Crystal, System, Method, Remark, Result
the Σ19 (532)[-111] symmetric tilt grain boundary in CsCl-type NiAl, -, r2SCAN, not checked against measurements; may depend on the cell's size, "work of separation, W_sep 3.17 J/m2"
Σ5 [001] (670)/(9-20) asymmetrical tilt grain boundary in face-centered cubic aluminum, -, PBEsol, not checked against measurements, "work of separation, W_sep 1.79 J/m2"
Σ83 (735)[11-2] symmetric tilt grain boundary in bcc Mo, -, r2SCAN, not checked against measurements; the work of separation may be too high; may not be converged, "work of separation, W_sep 4.44 J/m2"
Σ9 (114)[1-10] symmetric tilt grain boundary in L12 Al3Sc, -, r2SCAN, not checked against measurements, "work of separation, W_sep 2.25 J/m2"
the Σ25 (710)[001] symmetric tilt grain boundary in fcc Cu, -, RPBE, not checked against measurements; a lower structure may exist; may depend on the cell's size, "work of separation, W_sep 1.99 J/m2"
(11-25) twin boundary of WC-structured TaN, -, PBEsol, not checked against measurements, "work of separation, W_sep 4.23 J/m2"
Σ29 (520)[001] symmetric tilt grain boundary in bcc W, -, PBEsol, not checked against measurements, "work of separation, W_sep 5.49 J/m2"
Σ9 (114)[1-10] symmetric tilt grain boundary in diamond-cubic Si, -, PBEsol, not checked against measurements; a lower structure may exist; may depend on the cell's size, "work of separation, W_sep 2.61 J/m2"
(-112) twin interface in monoclinic ZrO2, -, PBEsol, not checked against measurements; a lower structure may exist; may depend on the cell's size, "work of separation, W_sep 1.46 J/m2"
Rh/H/Rh sandwich with fcc (111) leads and an H coverage of 12.4 atoms/nm², "listed from the bottom up, close-packed rows parallel, the two leads aligned", r2SCAN, this method missed its lab check; an idealized interface; it has moments that may be an artifact, "W_sep,min 2.81 J/m2"
Σ21 (111) twist grain boundary in fcc Ag, -, RPBE, not checked against measurements, "work of separation, W_sep 0.95 J/m2"
(132) twin interface in TiSi2 (C54 structure), with a the shortest axis and c the longest, PBEsol, not checked against measurements, "work of separation, W_sep 3.37 J/m2"
the Σ3 (55-7)/(-1-13)[1-10] asymmetric tilt grain boundary in rock-salt MgO, -, HSE06, not checked against measurements, "work of separation, W_sep 2.36 J/m2"
the Σ27 (552)[1-10] symmetric tilt grain boundary in bcc Ta, -, PBEsol, not checked against measurements; may depend on the cell's size, "work of separation, W_sep 4.38 J/m2"
CsCl-type RuAl(110) / B (7.9 atoms/nm²) / CsCl-type RuAl(110) stack, "listed from the bottom up, close-packed rows parallel", PBEsol, the same calculation in r2SCAN missed its lab check; an idealized interface, "W_sep,min 4.75 J/m2"
Σ3 (111)[1-10] symmetric tilt grain boundary in diamond-cubic C, -, r2SCAN, not checked against measurements, "work of separation, W_sep 9.34 J/m2"